| Formula | Space group | System | Method | Average outward movement of the atoms coordinating the defect site [angstrom] | max. displacement of host atoms [angstrom] |
|---|---|---|---|---|---|
| ordered In0.75Ga0.25N | P-43m | neutral Ga-on-In antisite defect, 32-atom cell | PBEsol | -0.161 | 0.161 |
| rock-salt scandium nitride | Fm-3m | neutral vacant N site, 54-atom cell | PBE | 0.084 | 0.084 |